B3LYP-D4/C-PCM with 12 explicit outer waters run on [Pd(C₂H₄NO₂)(OH)(H₂O)] species in an aqueous medium, square planar, singlet, ligand bound by 1 amine N and 1 carboxyl O; ligand, in any protonation state: glycinate finished: average bond distance between Pd and the amine N of the ligand = 2.017 Å, mean Pd–O_carboxyl distance = 2.039 Å, mean bond length ⟨Pd–OH⟩ = 2.001 Å, average palladium–water bond length = 2.105 Å, count of donated hydrogen bonds to outer-sphere water = 5, hydrogen-bond number NHB (donor: outer waters, acceptor: solute) = 5